First-principles data

Task: estimate the HSE06 result for MnV3Zn2O8 [R-3m, rhombohedral] (+1.5% equibiaxial strain in (0001)).
Answer: magnetic moment 0.71 μB per atom

Task: estimate the r2SCAN result for ZnPt5Fe2 [I4/mmm, tetragonal] (AFM stacking of FM (100) layers).
Answer: magnetic moment 0.00 μB per atom